First-principles data

formula  system  functional  remark  initial-state part of the Si 2p shift (relative to the same atom without the defect) [eV]  final-state (screening) part of the Si 2p shift (relative to the same atom without the defect) [eV]
SiO2-capped Si0.75Ge0.25(001) pseudomorphically strained to silicon  Si atom (bonded to 2 Si at 2.34 to 2.36 Å and 1 Ge at 2.49 Å; 2.1 Å from the defect's centre; 7.8 Å into the Si0.75Ge0.25 from the interface) at a Si vacancy (charge -1; spin moment 1 μB; 8.9 Å into the Si0.75Ge0.25 from the interface) in a stack  PBEsol ΔSCF on HSE06 geometries  atoms' shifts narrowly missed their lab check; one small model of the interface; the alloy is an ordered stand-in; the frozen core made Si's shifts 12% too large in test molecules  -0.25  -0.28
HfO2/SiO2 on Si(001)  Si atom (bonded to 4 Si at 2.36 to 2.38 Å; 5.6 Å from the defect's centre; 1.7 Å into the Si from the Si/SiO2 interface at the channel's upper face) at interstitial H (charge 0; spin moment 1 μB; 1.4 Å into the amorphous SiO2 from the Si/SiO2 interface at the channel's upper face) in a stack  PBEsol ΔSCF on HSE06 geometries  atoms' shifts narrowly missed their lab check; one small model of the interface; the frozen core made Si's shifts 12% too large in test molecules  -0.01  0.00